First-principles data

crystal & symmetry & case & method & formation energy [eV] \\
\hline
IrPt3Ge4 & Pm & neutral Ge vacancy (V_Ge) (next to 1 Ir and 5 Pt), 32-site supercell, all Δμ = 0 relative to the elemental phases & DFT-r2SCAN & 1.7 \\